DFT results

[HSE06] interstitial H near the interface of pseudomorphic In0.5Ga0.5P on GaAs(001), 7.1 Å into the GaAs from interface 1, bonded to 1 As + 1 Ga at charge +1, bonded to 1 Ga at charge -1 (remark: one site in one model; shallow levels aren't counted): stable defect charge at EF − EV = 0, with EV that of GaAs = 1 e, q (EF at GaAs CBM) = -1 e
[TASK] arsenic dangling bond with three Ga neighbours plus an added H atom, near the interface of a HfO2 on GaAs(110) stack, 1.1 Å deep in GaAs from interface 2, the bottom (110) face of GaAs in contact with HfO2 (remark: one site in one model; shallow levels aren't counted; a lower structure may be missing; a nearby site is lower; a lower state of another sort isn't counted; includes a wider rearrangement of the stack; its depth differs with its charge): stable defect charge at EF − EV = 0, with EV that of GaAs = 0.00 e, q (EF at GaAs CBM) = -2 e